DFT results

α-cristobalite SiO2(101) with a single-silanol density of 4.9 nm⁻², band of the bend of NH bonded to Hf and N (mixed with the twist of NH2 bonded to Hf and N; the higher in wavenumber of 2 such; one mode per cell) at the reacting site after the step O-HfCl3* + N2H4 → O-HfCl2(NHNH2)* + HCl (earlier: HfCl4 binds at O-H and loses Cl as HCl), simulation cell of 1.6 nm² by r2SCAN+rVV10 (remark: the product may have lower forms) → share of the named motion in the band 65 %
H-terminated Si(100)-(2×1) (one H per dimer atom), band of the rock of CH2 bonded to C and Si (mixed with the symmetric Si-O stretch of O bonded to C and Si; 2 modes per cell) at the reacting site after the step Si-H* + Si(nPr)(OMe)3 → Si-Si(nPr)(OMe)2* + MeOH, simulation cell of 1.2 nm² by r2SCAN+rVV10 (remark: the product may have lower forms) → share of the named motion in the band 37 %